Computed values

compound & space group & case & theory & remark & smallest-magnitude principal value of the ²⁹Si hyperfine tensor [MHz] & ²⁹Si principal hyperfine coupling constant (intermediate in magnitude) [MHz] & silicon-29 hyperfine interaction along the principal axis of strongest coupling [MHz] \\
\hline
4H-SiC & P63mc & vacancy of Si next to interstitial H, 4H polytype, charge 0, spin 3/2, on the hexagonal site of Si, about C3v symmetry, nucleus: Si with 4 C at 1.84 to 1.89 Å, 1.84 Å from the atom with the most spin, mean of 6 alike & DFT-HSE06 & a state with opposed spins is lower; not HSE06's ground state; the isotropic part lacks core polarization & 10.6 & 10.8 & 11.2 \\
diamond cubic silicon & Fd-3m & Ge$_{\mathrm{Si}}$–Si$_{\mathrm{i}}$ complex, charge -1, spin 1/2, about Cs symmetry, nucleus: Si with 4 Si at 2.35 to 2.37 Å, 5.24 Å from the atom with the most spin, mean of 2 alike & DFT-HSE06 & probably depends on the cell's size; sensitive to the k-mesh; rough, as it's sensitive to the k-mesh; the isotropic part lacks core polarization & -4.50 & -4.91 & -9.55 \\